Computed values

Task: estimate the PBEsol result for Al4 B7 Ga1 N12 (P3m1).
Answer: ΔH_f -1.0 eV/atom

Task: estimate the WC result for AuInSn2 (P-6m2) (remark: doubtful: it includes the strain energy of another functional's geometry).
Answer: ΔH_f 0.0 eV/atom

Task: estimate the PBE result for ZrTi7N4 (Amm2).
Answer: ΔH_f -1.3 eV/atom

Task: estimate the rVV10 result for O1 Pb2 S1 (Pmc2_1).
Answer: ΔH_f -0.8 eV/atom